1. wurtzite GaN [P63mc], P on N's site next to interstitial H, net spin 1 μB at charge 0 and 0 μB at charge -1, in a metastable form at charge -1: DD-r2SCAN + one-dimensional multiphonon theory with HSE06 coupling (remark: one charge is never the lowest (negative U); other routes probably dominate; depends on where the coupling is taken; such values missed their lab check badly, and real capture can be far faster) direct multiphonon capture cross-section at 300 K (hole capture at charge -1) 3.9e-22 cm²
2. zircon-type HfSiO₄, Si_Hf–P_Si center, charge -1, C1 symmetry, atom: the defect's P, with 4 O as neighbours: r2SCAN meta-GGA single-atom (Einstein) wavenumber (stiffest axis, with all other atoms held) 832 cm-1, single-atom (Einstein) wavenumber (middle axis, with all other atoms held) 726 cm-1, single-atom (Einstein) wavenumber (softest axis, with all other atoms held) 673 cm-1
3. Si surface vacancy on ThSi₂-structured LaSi₂(101) with Si termination, unreconstructed surface: r2SCAN meta-GGA (remark: not checked against measurements; its lowest form is 2 × Si vacancy plus Si adatom; a lower form of the defect may exist; may not be converged with the cell's size; uses lower magnetic states in which it wasn't relaxed; another, rearranged cut of this plane is lower; this ideal face wouldn't be stable in equilibrium) effective formation energy (against the bulk, stoichiometric crystal at 300 °C) -0.66 eV
4. wurtzite AlN, Zr_Al–Ti_Al center, charge +1, spin 1/2, about Cs symmetry, nucleus: Zr with 5 N at 2.03 to 2.87 Å, part of the defect, 3.12 Å from the atom with the most spin: PBEsol on HSE06 geometries (remark: hardly checked against measurements for such a metal; the isotropic part lacks core polarization) axial ⁹¹Zr hyperfine coupling b (A∥ = a + 2b) -3.53 MHz
5. Al(Me-amd)(C2H5)2 adsorbed on Al/Cu-terminated θ-CuAl2(101), Me-amd: N,N'-dimethylacetamidinate: rev-vdW-DF2 (remark: this method missed its lab check) adsorption energy (negative if bound) -1.47 eV, formation energy (against Al(s), CH4(g), NH3(g) and H2(g)) 4.67 eV
6. bare Rh(111), surface Rh atom (bonded to 9 Rh, and to S of the adsorbate; 0.1 Å above the adsorbate-free surface's top heavy atom; one of 2 alike) beside intact adsorbed MeSH, coverage 1.01 per nm²: RPBE ΔSCF on r2SCAN+rVV10 geometries (remark: its lab check passed, but had no case like this; at best metastable, as a reacted form is lower) core-level Rh 3d5/2 binding energy (from the Fermi level, calibrated to one measured line) 307.09 eV, core-level Rh 3d5/2 binding-energy shift (relative to the substrate's own line) -0.13 eV
7. a free-standing (101) film of 6 cation layers cut from tetragonal (P42/nmc) Hf0.5Zr0.5O2, indexed on a 3.6 × 3.6 × 5.2 Å cell, Hf and Zr in alternate planes, bare, doped with 1 Y for Hf and 1 interstitial H per 45 Å² cell, dopants in the outermost cation layer: r2SCAN+rVV10 (remark: this method missed its lab check; the doped film is only metastable with the dopants in the middle) segregation energy from the film's middle (negative if favorable) -2.261 eV per Y
8. monoclinic ZrO₂, Sr_Zr–N_O center, charge +3, at a 3-fold site of O, C1 symmetry, atom: the defect's N, with 2 O, 2 Zr and 1 Sr as neighbours: r2SCAN meta-GGA single-atom (Einstein) wavenumber (stiffest axis, with all other atoms held) 1017 cm-1, single-atom (Einstein) wavenumber (middle axis, with all other atoms held) 942 cm-1, single-atom (Einstein) wavenumber (softest axis, with all other atoms held) 430 cm-1
9. cubic Ir [Fm3̄m], Cu-O complex (substitutional Cu and off-center substitutional O on two Ir sites), 108-site supercell, pair separation 3.34 Å, lattice-site separation 3.85 Å, 2 common host neighbors, O coordinated by 3 Ir: r2SCAN meta-GGA change in the relaxation volume on pairing 0.2 Å³, largest displacement of a host atom 0.11 Å, Bader charge of Cu 0.38 e, shortest Cu-Ir distance 2.70 Å, displacement of Cu off the lattice site 0.01 Å, Bader charge of O -0.79 e
10. cluster of 2 antimony atoms on a silanized, (101)-oriented α-cristobalite SiO₂ substrate with 2.4 trimethylsilyloxy and 2.4 OH groups per square nanometre, most favorable stacked or standing-up configuration: r2SCAN+rVV10 (remark: may include a change of the surface itself; an atom lies within the surface) shortest Sb-Sb distance within the cluster 2.48 Å, shortest distance to a surface H atom 3.09 Å, net Bader charge on the cluster 0.08 e, net Hirshfeld spin moment on the cluster 0.0 μB, adhesion energy against the free cluster frozen in this shape (positive if bound) 0.34 eV
11. MoF4 adsorbed on Si-terminated Mo3Si(110) precovered with 17.7 Si per nm², 1.35 nm² cell: rev-vdW-DF2 (remark: the surface itself rearranges; the search may have missed a lower arrangement of the layer) shortest bond from adsorbate Mo to surface Si 2.51 Å, shortest bond from adsorbate F to surface Si 1.70 Å, longest Mo-F bond length within the adsorbate 2.29 Å
12. reaction Ni(EtCp)2(g) + 39/5 H2(g) → Ni(s) + 28/5 C2H4(g) + 14/5 CH4(g): ωB97M-V with measured sublimation enthalpies (remark: this method missed its lab check) reaction enthalpy at 298 K -1.64 eV
13. reaction Al(C2H5)2(EtCp)* → Al(C2H5)2* + (EtCp)* on Al/Ru-terminated RuAl(110): harmonic transition-state theory on r2SCAN+rVV10//rev-vdW-DF2 (remark: the same calculation in rev-vdW-DF2 missed its lab check on barriers; the slab's lower magnetic state isn't used) log10 of the backward rate constant in s⁻¹ (300 °C, per site at unit coverages) 7.4, log10 of the reaction probability per collision from the gas (300 °C) 0.0
14. the reaction Ru(C2H5)Cp(CO)2* → Ru(C2H4)Cp(CO)2* + H* on Ru(10-15) precovered with 1.8 (Cp) per nm², 1.69 nm² cell: rev-vdW-DF2 (remark: this method missed its lab check on clean surfaces' barriers; the barrier may be far too high, as the path may not begin at the reactant's lowest pose) activation barrier from the adsorbed reactant 1.14 eV, energy of the transition state relative to the gas-phase reactant -2.00 eV
15. bixbyite In₂O₃ [Ia3̄], Fᵢ–Mo_In center, charge +1, spin 1/2, on the In site with 6 O at a mean 2.19 Å, about C1 symmetry, nucleus: O with 1 Mo at 1.94 Å and 3 In at 2.27 to 2.31 Å, 1.94 Å from the atom with the most spin: r2SCAN on HSE06 geometries (remark: in a test radical the isotropic part was over 25% off the all-electron value) isotropic ¹⁷O hyperfine coupling a -5.21 MHz, axial ¹⁷O hyperfine coupling b (A∥ = a + 2b) -7.36 MHz
16. Si₃H₈(ads) → SiH₃SiH₂SiH₂(ads) + H(ads) on TiSi₂(111) (C54 phase, Si termination, Br precoverage 8.8 nm⁻²), A = 1.36 nm²: harmonic transition-state theory on RPBE//rev-vdW-DF2 (remark: the layer has a lower arrangement that the search missed; the surface itself rearranges; counts from the reactant's rearranged layer; the top may be too high, as its layer is in a higher form than the reactant's; the search may have missed a lower arrangement of the layer; may include a further rebuilding of the surface; the layer is metastable) log10 of the reaction probability per collision from the gas (300 °C, if the layer doesn't block it) -34.1
17. solid Mn(C6H5O)(CO)3 (C6H5O has SMILES [O-]C=C1C=CC=C1), crystal of discrete molecules packed in P21/c, 4 f.u. in the primitive cell: PBE0-D4//rev-vdW-DF2 (remark: the same calculation in rev-vdW-DF2 missed its lab check on differences between like compounds; melting and decomposition are ignored; this method overstates metal-organics' vapor pressures, on average over tenfold) log10 of the vapor pressure in Pa (25 °C) 1.3, log10 of the vapor pressure in Pa (75 °C) 3.5, log10 of the vapor pressure in Pa (125 °C) 5.1, sublimation temperature at a vapor pressure of 1 Torr 315 K
18. unsupported 6-cation-layer ZrO₂ (001) slab cleaved from the antipolar Pbca phase, bare surfaces, (hkl) referred to 10.1 × 5.3 × 5.1 Å, 1 Ti-for-Zr substitution per 53 Å² cell, dopants in the outermost cation layer: one-shot HSE06 on r2SCAN+rVV10 orbitals and geometries (remark: not checked against measurements) solution energy (taking up rutile TiO2 and giving off monoclinic ZrO2) -0.440 eV per Ti
19. amorphous InGaZnO4, Zn atom (bonded to 4 O; 3.40 Å from the defect) at interstitial H (charge +1; as a hydroxyl; nearest metals Ga at 2.6 Å, In at 2.7 Å, In at 2.7 Å, Ga at 3.0 Å and Zn at 3.4 Å): r2SCAN meta-GGA (remark: not checked against measurements; a learned potential made the glass; includes a lasting rearrangement of the glass; without the cell's charged background, about 0.2 eV higher per unit of positive charge; with the core hole its sign may differ) initial-state Zn 1s binding-energy shift (relative to its element's mean in the defect-free film) -0.09 eV, initial-state Zn 1s binding-energy shift (relative to the same atom without the defect) -0.12 eV
20. reaction HfI4(g) + 1/2 H2(g) + NH3(g) → HfN(s) + 4 HI(g): RPBE//rev-vdW-DF2 (remark: this method missed its lab check, putting depositions too far uphill) electronic reaction energy 2.84 eV, reaction free energy with each gas at 1 bar (200 °C) 1.62 eV, reaction free energy with each gas at 1 bar (300 °C) 1.45 eV, reaction free energy with each gas at 1 bar (400 °C) 1.28 eV
21. pristine (110) facet of Ta, ordered monolayer of the thiol C11H24OS (R-SH → RS* + ½ H2, R = 11-hydroxyundecyl), molecular coverage 4.35 nm⁻², 1 per periodic cell: r2SCAN+rVV10 on rev-vdW-DF2 geometries (remark: this kind of calculation missed its lab check; such changes were mostly too negative; its size may be too small, as electrons may leak into the layer) change in work function on coating -3.41 eV
22. CH₃CH₂I* → C₂H₅* + I* on Mo(110) precovered with 1.8 CH₂CHCHCH₂/nm², A = 1.12 nm²: rev-vdW-DF2 (remark: this method missed its lab check on clean surfaces' barriers; the layer has a lower arrangement that the search missed; any barrier to entering the layer is left out; the saddle is mainly another motion than the bond's breaking; further bonds break past the saddle) energy of the transition state relative to the gas-phase reactant -1.07 eV
23. Ge(110), with one H on each top Ge atom, etch step (*Ge)(*GeH)2Ge(OCH3) + HF(g) → (*Ge)(*GeH)GeF(OCH3) + *GeH2 (HF breaking the Ge-Ge chain bond), 1.36 nm² cell: transition-state theory on r2SCAN+rVV10 (remark: this method missed its lab check on barriers) log10 of the rate of crossing the barrier in s⁻¹ (from the gas at 1 Torr, per free site, 25 °C) -23.0, log10 of the rate of crossing the barrier in s⁻¹ (from the gas at 1 Torr, per free site, 250 °C) -11.9, log10 of the rate of crossing the barrier in s⁻¹ (from the gas at 1 Torr, per free site, 600 °C) -5.8, log10 of the rate constant of crossing the barrier in s⁻¹ (from the adsorbed state, 25 °C) -21.1, log10 of the rate constant of crossing the barrier in s⁻¹ (from the adsorbed state, 250 °C) -6.6, log10 of the rate constant of crossing the barrier in s⁻¹ (from the adsorbed state, 600 °C) 1.2
24. monoclinic HfO₂ [P2₁/c], Cuᵢ–N_O center, charge -1, spin 1/2, on the O site with 4 Hf at a mean 2.20 Å, about C1 symmetry, nucleus: Hf with 7 O at 2.03 to 2.29 Å, 4.3 Å from the atom with the most spin: PBEsol on HSE06 geometries (remark: this charge is never the stable one) net spin on the atom (in its Voronoi cell) 0.020 electrons
25. amorphous indium zinc oxide with an atomic In:Zn ratio of 1:2, O atom (bonded to 1 In and 3 Zn; 3.75 Å from the defect) at interstitial H (charge +1; as a hydroxyl; nearest metals Zn at 2.4 Å, Zn at 2.4 Å, Zn at 2.5 Å, Zn at 2.6 Å and In at 2.6 Å): r2SCAN meta-GGA (remark: such values missed their lab check; a learned potential made the glass; the sign means little, as η is near 1) quadrupole coupling C_Q of ¹⁷O 2.69 MHz, field-gradient asymmetry η 0.96
26. single Hf-for-Si substitution 5.1 Å under the mixed Si–Ti termination of Ti₅Si₃(0001): RPBE on rescaled rev-vdW-DF2 geometries (remark: the same calculation in rev-vdW-DF2 missed its lab check on pure metals) substitution energy (Hf taken from solid Hf, Si returned to solid Si) 3.82 eV
27. bare 4H-SiC(11-20), S atom (in C2H5S; bonded to C, and to Si of the surface) of reacted EtSH (split into C2H5S (on Si) and H (on C)), coverage 0.93 per nm²: HSE06 ΔSCF on r2SCAN+rVV10 geometries (remark: not checked against measurements; other products may be lower) core-level S 2p3/2 binding-energy shift (relative to S bonded to H and C in gaseous EtSH) -2.20 eV
28. the reaction Zr(CH3O)(MeCp)* → Zr(CH3O)* + (MeCp)* on Si-terminated ZrSi2(021) (axes c < a < b): rev-vdW-DF2 (remark: close to its periodic image, so may depend on the cell's size; the barrier may be too low, as DFT didn't follow the whole path; a much lower path may exist) Zr-C distance in the transition state (breaking bond) 3.60 Å, magnitude of the transition state's imaginary frequency (rigid slab) 35 cm-1, net Bader charge on the adsorbate in the transition state 0.59 e, zero-point correction to the forward barrier -0.07 eV
29. amorphous multicomponent oxide with In, Ga and Zn cations in a mole ratio of 1:4:1, O atom (neighbours Ga at 1.85 Å (which has 4 O), Ga at 1.91 Å (5 O), Ga at 2.05 Å (5 O); 2.34 Å from the defect) at an O vacancy (charge +2; the missing O was bonded to 1 In and 2 Ga; nearest metals Ga at 2.1 Å, Ga at 2.3 Å, Ga at 2.5 Å, In at 2.9 Å and Ga at 2.9 Å), spectrum broadened by 1 eV, photon energies calibrated using the experimental ZnO peak: r2SCAN with a full core hole (remark: such values missed their lab check; a learned potential made the glass) onset of the O K-edge absorption (where the cross-section reaches 0.25 Mb) 532.30 eV, centroid of the O K-edge absorption (over 528 to 548 eV) 538.79 eV, peak energy of the O K-edge absorption (1st of 3 peaks) 534.2 eV, peak energy of the O K-edge absorption (2nd of 3 peaks) 538.0 eV, peak energy of the O K-edge absorption (3rd of 3 peaks) 540.4 eV
30. Si(100)-(2×1) with Br-saturated dimers (1 Br on each dimer Si), one impact of a neutral 25 eV Br atom, polar angle 0°, aim 0.1 Å from highest Si, trajectory clearing Br at 2.1 Å above the top by 0.77 Å and Si at the top by 0.10 Å, T_slab = 0 K, at F_max on the projectile: HSE06 on r2SCAN geometries (remark: not checked against measurements; one trajectory, not a mean) potential energy (relative to the slab at rest and the projectile far away) 10.19 eV
31. amorphous In-Ga-Zn oxide (In:Ga:Zn = 1:3:2), O atom (neighbours Ga at 1.81 Å (which has 4 O), Ga at 1.82 Å (4 O)), defect-free, quenched sample 5, 1 eV broadening, energy scale calibrated to ZnO's measured peak: r2SCAN with a full core hole (remark: such values missed their lab check; a learned potential made the glass) onset of the O K-edge absorption (where the cross-section reaches 0.25 Mb) 531.67 eV, centroid of the O K-edge absorption (over 528 to 548 eV) 538.26 eV, peak energy of the O K-edge absorption (1st of 3 peaks) 535.1 eV, peak energy of the O K-edge absorption (2nd of 3 peaks) 542.4 eV, peak energy of the O K-edge absorption (3rd of 3 peaks) 545.4 eV
32. β-Si₃N₄(0001) with surface densities of 6.0 nm⁻² for NH₂ and 6.0 nm⁻² for NH, band of the rock of NH2 bonded to Si (one mode per cell) at the reacting site before the step N-HfCl2(NH2)* + NH3 → N-HfCl(NH2)2* + HCl (earlier: HfCl4 binds at N-H and loses Cl as HCl, then NH3 replaces the grafted group's Cl with NH2, releasing HCl), simulation cell of 1.5 nm²: rev-vdW-DF2 (remark: such values missed their lab check in r2SCAN+rVV10; less sure, as it couples to atoms that were held) harmonic wavenumber 881 cm-1